Simulation summary

Ir(111) surface with a 1/4 ML (2×2) oxygen overlayer in fcc hollow sites, surface O atom (bonded to Ir, and to C of the adsorbate; 0.9 Å above the adsorbate-free surface's top heavy atom) beside intact adsorbed CF, coverage 0.98 per nm² by PBEsol ΔSCF on r2SCAN+rVV10 geometries (remark: its lab check passed, but had no case like this; at best metastable, as a reacted form is lower; a bond of the surface opens) => binding energy of the O 1s photoemission line (zero at the Fermi level, calibrated using one measured line) 531.17 eV